Computed values

| Compound | Space group | Case | Functional | B_0 [GPa] |
|---|---|---|---|---|
| PtSi | P6_3/mmc | in the PtGe lattice | r2SCAN | 131 |